Crystal, Symmetry, Case, Theory, Remark, Result
a-In–Ga–Zn–O with cation ratio In:Ga:Zn = 2:1:3, -, "O atom (neighbours Zn at 1.90 Å (which has 4 O), Ga at 1.92 Å (4 O), Zn at 1.96 Å (4 O), In at 2.27 Å (6 O); 2.8 Å from the defect) at an O vacancy (charge +2; the missing O was bonded to 2 In and 1 Zn; nearest metals Zn at 2.4 Å, Zn at 2.6 Å, In at 2.7 Å, In at 3.0 Å and In at 3.1 Å), spectrum broadened by 1 eV, photon energies calibrated using the experimental ZnO peak", LAK with a full core hole on r2SCAN geometries, not checked against measurements; a learned potential made the glass, "peak absorption cross section at the oxygen K edge (1st peak out of 3) 1.10 Mb; O K-edge XANES peak height (absolute cross section, 2nd of 3 peaks) 0.91 Mb; maximum cross-section of the 3rd of 3 peaks in the O K-edge absorption spectrum 0.39 Mb"
MgO (magnesium monoxide), Fm3̄m, "Na_Mg–Na_Mg, charge -1, spin 1/2, about C2v symmetry, nucleus: Mg with 6 O at 2.03 to 2.12 Å, 2.05 Å from the atom with the most spin, mean of 2 alike", r2SCAN on HSE06 geometries, "HSE06, which gave the structure, may spread the hole too far", ²⁵Mg quadrupolar coupling constant C_Q -3.60 MHz; net unpaired spin inside the atomic Voronoi polyhedron -0.002 electrons